{"compound": "Ca2Au4InGe3", "space_group": "P-4m2", "method": "r2SCAN meta-GGA", "average Bader volume of Ca [Å3]": 14.7, "average Bader volume of Au [Å3]": 26.0, "average Bader volume of In [Å3]": 20.4, "average Bader volume of Ge [Å3]": 19.5}